Calculated properties

r²SCAN+rVV10 predicts that one Na atom on free-standing graphene with a six-atom hole (one ring) whose 6 rim atoms are replaced by N (remark: this method missed its lab check) has an E_sheet + E_free atom − E_sheet+atom at the most stable site of 4.59 eV, an energy change on moving one Na atom from the bulk to its most stable site of -3.46 eV and a most favourable site energy, adatom on the perfect sheet taken as zero of -3.67 eV.